Calculated properties

Calculations on a single Au adatom at a close-packed step of Au(100) with r2SCAN+rVV10 (remark: this method missed its lab check on barriers) yield a migration barrier on the upper terrace, by hopping of 0.669 eV, a step-edge diffusion barrier (hopping along the step's foot) of 0.442 eV, a barrier for adatom descent by rolling over the step edge, from the upper-edge site of 0.817 eV, an Ehrlich-Schwoebel (ES) barrier, hopping mechanism, as descent saddle minus terrace saddle of 0.128 eV, a descent saddle-point energy for the exchange mechanism, relative to the upper-edge adsorption site of 0.535 eV and an ES barrier for descent by exchange, E_saddle(step) − E_saddle(terrace) of -0.154 eV.